First-principles data

At the AMSET (r²SCAN's bands fitted to HSE06's, with spin-orbit coupling) level, the lutetium copper telluride LuCuTe$_2$ (space group #156) (temperature: 600, bands: hse06, carriers: electrons, doping: 20) shows a polar optical phonon (POP) fraction of intrinsic electron scattering at 600 K of 91 %, an electron POP scattering rate at 600 K (undoped crystal) of 120.3 per ps and a Seebeck coefficient at 600 K and an electron concentration of 10²⁰ cm⁻³ (AMSET) of -313 μV/K.